| Formula | Symmetry | Case | Functional | Work function [eV] |
|---|---|---|---|---|
| TaNiPd | P4/nmm | (110) surface, no spin | r²SCAN | 4.73 |
| HfTaB3 | Cmcm | (151) surface | r²SCAN | 3.98 |